Q: What does r2SCAN+rVV10 give for 2H-MoSe2?
A: The F_vib including zero-point energy at 50 K is 38 meV per atom, the F_vib including zero-point energy at 100 K is 35 meV per atom, the F_vib including zero-point energy at 200 K is 20 meV per atom, the F_vib including zero-point energy at 298 K is -5 meV per atom, the F_vib including zero-point energy at 600 K is -123 meV per atom and the F_vib including zero-point energy at 1000 K is -340 meV per atom.

Q: What does r2SCAN+SOC give for hole carriers in La2Te2S in #36?
A: The absolute Seebeck coefficient S(T = 900 K) at doping level N = 1e+18 cm⁻³ is 730 μV K⁻¹, the absolute Seebeck coefficient S(T = 900 K) at doping level N = 1e+19 cm⁻³ is 536 μV K⁻¹, the absolute Seebeck coefficient S(T = 900 K) at doping level N = 1e+20 cm⁻³ is 340 μV K⁻¹ and the absolute Seebeck coefficient S(T = 900 K) at doping level N = 1e+21 cm⁻³ is 158 μV K⁻¹.

Task: estimate the r²SCAN result for RbAu(SO4)2 in #2 (remark: without LO-TO splitting).
Answer: highest optical phonon frequency at Γ 1303 cm-1

Q: What does r²SCAN give for PtSnS in Pca21 (at 300 K)?
A: The a-axis κph within one 100 nm crystallite is 6.5 W/m·K, the intragranular κ_lat along the b axis (grain size 100 nm) is 5.2 W/m·K and the c-axis κph within one 100 nm crystallite is 7.7 W/m·K.

Task: estimate the r2SCAN+SOC result for electrons in alpha-LiAlH4 in P21/c.
Answer: absolute Seebeck coefficient S(T = 900 K) at doping level N = 1e+18 cm⁻³ -729 μV K⁻¹, absolute Seebeck coefficient S(T = 900 K) at doping level N = 1e+19 cm⁻³ -531 μV K⁻¹, absolute Seebeck coefficient S(T = 900 K) at doping level N = 1e+20 cm⁻³ -336 μV K⁻¹ and absolute Seebeck coefficient S(T = 900 K) at doping level N = 1e+21 cm⁻³ -163 μV K⁻¹

Q: What does r2SCAN+rVV10 give for SbSeI in #62 (evaluated at temperature T = 600 K)?
A: The phonon frequency below which 50% of the heat is carried for a grain size of 100 nm is 35 cm-1 and the phonon frequency below which 90% of the heat is carried for a grain size of 100 nm is 106 cm-1.

Task: estimate the PBEsol+SOC result for NbTe3 in #63.
Answer: rms Fermi velocity 0.42 ×10⁶ m/s, logarithmic moment ωln of the Eliashberg function 12 meV, ħω̄_2 16 meV, λ⟨(ħω)²⟩ 110 meV², phonon energy at 50% of the integrated e-ph coupling strength λ 12 meV and phonon cutoff energy 29 meV

Task: estimate the r²SCAN result for ordered Ba1.5Ca0.5Sn in #72 (evaluated at temperature T = 300 K).
Answer: a-axis κph within one 100 nm crystallite 0.60 W/m·K, intragranular κ_lat along the b axis (grain size 100 nm) 0.66 W/m·K and c-axis κph within one 100 nm crystallite 0.92 W/m·K

Task: estimate the r2SCAN+U result for the 2p3/2 core orbital of titanium in orthorhombic LaTiO3.
Answer: electron binding energy with the valence band edge Ev taken as zero 456.74 eV

Q: What does r²SCAN give for CuCrTeO6 in #102 (remark: without LO-TO splitting)?
A: The highest optical phonon frequency at Γ is 738 cm-1.

Task: estimate the r²SCAN result for YbCuW2O8 in #13 (evaluated at temperature T = 300 K).
Answer: cubic-to-harmonic force ratio in percent at classical thermal displacements 16, percentage contribution of four-phonon processes to the scattering of heat-carrying phonons 10 and coherence contribution to lattice thermal conductivity in percent 22

Task: estimate the r²SCAN result for L12 Cu3Al in #221 (evaluated at temperature T = 600 K).
Answer: phonon frequency at which cumulative κ_lat reaches 50% of the total 89 cm-1 and phonon frequency at which cumulative κ_lat reaches 90% of the total 159 cm-1

Q: What does r²SCAN give for cubic perovskite RbMgF3 in #221 (evaluated at temperature T = 600 K)?
A: The phonon frequency at which cumulative κ_lat reaches 50% of the total is 96 cm-1 and the phonon frequency at which cumulative κ_lat reaches 90% of the total is 295 cm-1.

Q: What does r2SCAN+rVV10 give for BaCa2Bi2 in #164 (evaluated at temperature T = 600 K)?
A: The lattice thermal conductivity κL in the a direction is 1.4 W/m·K, the lattice thermal conductivity along [010] is 1.4 W/m·K and the c-axis lattice thermal conductivity is 1.4 W/m·K.

Task: estimate the r²SCAN result for Ta2C in #58.
Answer: resistivity ρ at 300 K 21.0 μΩ-cm
Experimentally, Ta2C (hexagonal L'3 type, P63/mmc) has a resistivity of 80 μΩ cm.

Q: What does r²SCAN give for Hf5Si4 in #92 (remark: without LO-TO splitting)?
A: The highest optical phonon frequency at Γ is 414 cm-1.